First-principles data

low-density amorphous InGaZnO4 (5.24 g/cm³), O atom (bonded to 1 In and 2 Ga; 2.86 Å from the defect) at interstitial H (charge -1; as H on metal; nearest metals Zn at 1.6 Å, Zn at 1.7 Å, Ga at 3.0 Å, In at 3.1 Å and Zn at 3.1 Å) / HSE06 on r²SCAN geometries (remark: such values missed their lab check; a learned potential made the glass; usually not the lowest form at this charge; includes a lasting rearrangement of the glass) / C_Q (e²qQ/h) of ¹⁷O 6.17 MHz